Computed values

## In-substituted wurtzite AlN (16.7% of all cation sites) with substitution limited to every second c-plane cation layer, no applied stress or strain, modeled with an Al₄₀In₈N₄₈ cell
DFT-PBEsol results
remark: the same calculation in r2SCAN+rVV10 missed its lab check
in-plane optical dielectric constant (perpendicular to c): 4.98
ε∞ parallel to c: 5.24

## wurtzite AlN with 8.33% Ca and 8.33% Ti on the cation sublattice, (0001)-oriented film at -2% biaxial strain, single Al₄₀Ca₄Ti₄N₄₈ special quasirandom structure
DFT-PBEsol results
remark: the same calculation in r2SCAN+rVV10 missed its lab check
in-plane optical dielectric constant (perpendicular to c): 5.11
ε∞ parallel to c: 5.47

## wz-GaN with a cation-site Sc concentration of 16.7%, (0001)-oriented film at +2% biaxial strain, single Ga₄₀Sc₈N₄₈ special quasirandom structure
r²SCAN+rVV10 results
remark: this method missed its lab check
in-plane optical dielectric constant (perpendicular to c): 5.72
ε∞ parallel to c: 5.80

## wurtzite GaN with Y on 16.7% of the cation sites, (0001) film at -2% biaxial strain, one quasi-random Ga40Y8N48 cell
r²SCAN+rVV10 results
remark: this method missed its lab check
in-plane optical dielectric constant (perpendicular to c): 5.66
ε∞ parallel to c: 5.88

## wurtzite GaN with 16.7% Zn and 16.7% Si on the cation sublattice, (0001)-oriented film at -2% biaxial strain, single Ga₃₂Zn₈Si₈N₄₈ special quasirandom structure
DFT (r2SCAN) results
remark: the same calculation in r2SCAN+rVV10 missed its lab check
in-plane optical dielectric constant (perpendicular to c): 5.18
ε∞ parallel to c: 5.50

## wurtzite Al0.75Sc0.25N with Be on 2.08% of the cation sites and O on 2.08% of the anion sites, stress-free, one quasi-random Al35Sc12BeN47O cell
DFT-PBEsol results
remark: the same calculation in r2SCAN+rVV10 missed its lab check
in-plane optical dielectric constant (perpendicular to c): 5.15
ε∞ parallel to c: 5.44

## wurtzite Al₀.₆₇Sc₀.₃₃N with 8.33% Zn and 8.33% Si on the cation sublattice, zero pressure, one Al₂₄Sc₁₆Si₄Zn₄N₄₈ SQS
hybrid DFT (HSE06) results
remark: the same calculation in r2SCAN+rVV10 missed its lab check
in-plane optical dielectric constant (perpendicular to c): 4.86
ε∞ parallel to c: 5.09

## wz-GaN with a cation-site Er concentration of 41.7%, zero pressure, one Ga₂₈Er₂₀N₄₈ SQS
r²SCAN+rVV10 results
remark: this method missed its lab check
in-plane optical dielectric constant (perpendicular to c): 6.04
ε∞ parallel to c: 6.11

## wurtzite AlN with 16.7% Mg and 8.33% Ta on the cation sublattice, (0001)-oriented film at +1% biaxial strain, single Al₃₆Mg₈Ta₄N₄₈ special quasirandom structure
DFT (LDA) results
remark: the same calculation in r2SCAN+rVV10 missed its lab check
in-plane optical dielectric constant (perpendicular to c): 4.92
ε∞ parallel to c: 5.23

## wurtzite GaN with Sc on 25% of the cation sites, (0001) film at 0% biaxial strain, one quasi-random Ga36Sc12N48 cell
r²SCAN+rVV10 results
remark: this method missed its lab check
in-plane optical dielectric constant (perpendicular to c): 5.67
ε∞ parallel to c: 5.83

## wz-GaN with a cation-site Fe concentration of 25%, zero pressure, one Ga₃₆Fe₁₂N₄₈ SQS
r²SCAN+rVV10 results
remark: this method missed its lab check; the gap is narrow, which makes responses unsure; an electronic state is unsure
in-plane optical dielectric constant (perpendicular to c): 6.39
ε∞ parallel to c: 6.64

## wz-AlN with a cation-site Dy concentration of 8.33%, zero pressure, one Al₄₄Dy₄N₄₈ SQS
r²SCAN+rVV10 results
remark: this method missed its lab check
in-plane optical dielectric constant (perpendicular to c): 4.48
ε∞ parallel to c: 4.65

## wz-Ga₀.₇₅Sc₀.₂₅N with a cation-site B concentration of 2.08%, zero pressure, one Ga₃₅Sc₁₂BN₄₈ SQS
DFT (LDA) results
remark: the same calculation in r2SCAN+rVV10 missed its lab check
in-plane optical dielectric constant (perpendicular to c): 6.07
ε∞ parallel to c: 6.26

## w-GaN:(Mg,O) with Mg substituting 2.08% of cations and O substituting 2.08% of anions, zero pressure, one Ga₄₇MgN₄₇O SQS
DFT (r2SCAN) results
remark: the same calculation in r2SCAN+rVV10 missed its lab check
in-plane optical dielectric constant (perpendicular to c): 5.33
ε∞ parallel to c: 5.48

## wurtzite Al0.75Sc0.25N with Zn on 8.33% of the cation sites and O on 8.33% of the anion sites, stress-free, one quasi-random Al32Sc12Zn4N44O4 cell
DFT (LDA) results
remark: the same calculation in r2SCAN+rVV10 missed its lab check
in-plane optical dielectric constant (perpendicular to c): 5.15
ε∞ parallel to c: 5.38

## wz-AlN with a cation-site B concentration of 20.8%, zero pressure, one Al₃₈B₁₀N₄₈ SQS
DFT-PBEsol results
remark: the same calculation in r2SCAN+rVV10 missed its lab check
in-plane optical dielectric constant (perpendicular to c): 4.72
ε∞ parallel to c: 4.93

## wurtzite GaN with Hf on 18.8% of the cation sites and compensating vacancies on 6.25% of the cation sites, stress-free, one quasi-random Ga36Hf9N48 cell
DFT (LDA) results
remark: the same calculation in r2SCAN+rVV10 missed its lab check
in-plane optical dielectric constant (perpendicular to c): 6.10
ε∞ parallel to c: 6.31

## wz-AlN with a cation-site Gd concentration of 8.33%, zero pressure, one Al₄₄Gd₄N₄₈ SQS
r²SCAN+rVV10 results
remark: this method missed its lab check
in-plane optical dielectric constant (perpendicular to c): 4.53
ε∞ parallel to c: 4.69

## wz-ZnO with a cation-site Ca concentration of 25%, zero pressure, one Zn₃₆Ca₁₂O₄₈ SQS
DFT-PBEsol results
remark: the same calculation in r2SCAN+rVV10 missed its lab check
in-plane optical dielectric constant (perpendicular to c): 4.38
ε∞ parallel to c: 4.43

## Mg-substituted wurtzite Al₀.₆₇Sc₀.₃₃N, 18.8% on cation sites, with 6.25% of N sites vacant to compensate, zero pressure, one Al₂₃Sc₁₆Mg₉N₄₅ SQS
DFT (r2SCAN) results
remark: the same calculation in r2SCAN+rVV10 missed its lab check
in-plane optical dielectric constant (perpendicular to c): 4.96
ε∞ parallel to c: 5.27

## wz-GaN with a cation-site Gd concentration of 8.33%, (0001)-oriented film at +3% biaxial strain, single Ga₄₄Gd₄N₄₈ special quasirandom structure
r²SCAN+rVV10 results
remark: this method missed its lab check
in-plane optical dielectric constant (perpendicular to c): 5.92
ε∞ parallel to c: 5.86

## wz-Al₀.₈₃Sc₀.₁₇N with a cation-site Y concentration of 16.7%, zero pressure, one Al₃₂Sc₈Y₈N₄₈ SQS
r²SCAN+rVV10 results
remark: this method missed its lab check
in-plane optical dielectric constant (perpendicular to c): 5.09
ε∞ parallel to c: 5.23

## wurtzite AlN with 4.17% Sr and 4.17% Zr on the cation sublattice, zero pressure, one Al₄₄Sr₂Zr₂N₄₈ SQS
DFT (r2SCAN) results
remark: the same calculation in r2SCAN+rVV10 missed its lab check
in-plane optical dielectric constant (perpendicular to c): 4.47
ε∞ parallel to c: 4.66

## wz-AlN with a cation-site Sc concentration of 33.3%, (0001)-oriented film at +3% biaxial strain, single Al₃₂Sc₁₆N₄₈ special quasirandom structure
r²SCAN+rVV10 results
remark: this method missed its lab check
in-plane optical dielectric constant (perpendicular to c): 5.05
ε∞ parallel to c: 5.37